Simulation summary

According to MS2, Sn2AlTaO6 (P4/mmm) has a volume per atom of 11.9 Å3/atom.

At the MACE-MPA-0 (machine-learned potential) level, In3GaAs4 (R3m) shows a volume per atom of 28.3 Å3/atom.

At the PBEsol level, Ga2AlBN4 (Pm) (-2% biaxial strain in the (001) plane) shows a volume per atom of 9.3 Å3/atom.

At the MACE-MPA-0 (machine-learned potential) level, TaWCrN3 (P-6) shows a volume per atom of 10.2 Å3/atom.